Calculated properties

melt-quenched amorphous 34.2La$_{2}$O$_{3}$-65.8SiO$_{2}$ (mol%) by a learned potential → density (d) 4.608 g/cc, atomic density (N) 67.690 atoms/nm³, average cation coordination 5.710
melt-quenched amorphous 70.9In$_{2}$O$_{3}$-29.1ZnO (mol%) by r²SCAN+rVV10 (remark: a learned potential made the glass) → mass per unit volume 6.691 g/cc, E-modulus 108.835 GPa, average cation CN 5.366, average bond length 2.135 Å, formation energy per atom -1.736 eV per atom